Simulation summary

crystal  space group  system  theory  remark  segregation energy (on the site nearest the fault plane, negative if bound) [eV]
Ag  Fm-3m  In on Ag's site at the coherent twin boundary on (111)  RPBE on rescaled r²SCAN geometries (VASP)  not checked against measurements  -0.014